Simulation summary

zirconium copper oxide (Zr4CuO2) [Cmcm, No. 63], neutral O vacancy by r2SCAN meta-GGA → change in total cell magnetization due to one vacancy 0.00 Bohr magnetons
Pt3Sn2 [P63/mmc] by r2SCAN meta-GGA → D_calc 14.07 g cm⁻³, energy relative to competing phases 111 meV per atom, cohesion energy 5.12 eV atom⁻¹, density of states at the Fermi energy 0.52 per eV per atom
dihafnium sulfide (Hf2S) [C2/m, No. 12], (001) surface plane by r2SCAN meta-GGA (remark: on (001), next to Hf) → H2O dissociation barrier relative to the adsorbed molecule at the r2SCAN level 0.34 eV, E_ads(dissociated H2O, adjacent fragments, r2SCAN) -2.99 eV, r2SCAN transition-state energy for H2O dissociation -0.476 eV
orthorhombic magnesium germanium nitride by DD-r2SCANH with spin-orbit coupling → lowest direct band-to-band transition energy minus band gap in DD-r2SCANH 0.00 eV
scandium hafnium nitride (ScHf2N3) [P-3m1, No. 164] by revTPSS → formation energy -1.95 eV atom⁻¹
Ag2In2Se3S [C2, No. 5] by r2SCAN+rVV10 → formation energy -0.51 eV atom⁻¹
sodium hafnate (Na2HfO3) [C2/m, No. 12] by G₀W₀@r2SCAN (with r2SCAN's spin-orbit coupling added) → calculated direct QP gap (G₀W₀+SOC) 7.32 eV, calculated offset of the smallest direct gap above the band gap in G0W0 with SOC 0.00 eV
strontium gallium antimonide (Sr4GaSb) [Pnma, No. 62] by r2SCAN+rVV10 → volume per atom 36.2 Å^3/atom